{"compound": "K2Li2Se3Te", "space_group": "P3m1", "system": "at a pressure of 0.5 GPa", "method": "PBE", "theoretical bandgap energy [eV]": 0.49}
{"compound": "AlCu2Sn", "space_group": "P-6m2", "system": "at the lattice parameters of Au2AlSn", "method": "PBE", "theoretical bandgap energy [eV]": 0.00}
{"compound": "S4SnZr", "system": "sheet", "method": "HSE06@PBE", "theoretical bandgap energy [eV]": 1.13}
{"compound": "3C-CSi", "space_group": "F-43m", "system": "at a pressure of 4 GPa", "method": "B3PW91", "theoretical bandgap energy [eV]": 2.79, "experimental value": "CSi (3C, F-43m) at ambient pressure: band gap = 2.36 eV (298 K)"}
{"compound": "cristobalite-type AsBO4", "space_group": "I-4", "system": "+3% axial strain along [110] at fixed cross-section", "method": "PBE0@PBE", "theoretical bandgap energy [eV]": 7.02}
{"compound": "GeSi4C5", "space_group": "I-4", "system": "on the lattice of SnSi4C5", "method": "GLLB-SC", "theoretical bandgap energy [eV]": 2.68}
{"compound": "Mg2Zn5S6Se", "space_group": "R3m", "method": "PBE", "theoretical bandgap energy [eV]": 1.71}
{"compound": "AlGe2TaO6", "space_group": "Fm-3m", "system": "at 8 GPa", "method": "PBE", "theoretical bandgap energy [eV]": 2.03}